{"formula": "gaseous VOF2⁻", "case": "triplet, anion of: difluorooxovanadium", "xc": "r2SCAN-D4//ωB97X-D3(BJ)", "remark": "the singlet is spin-contaminated, so the true gap may differ much", "electronic energy of the singlet relative to the triplet [eV]": 0.17}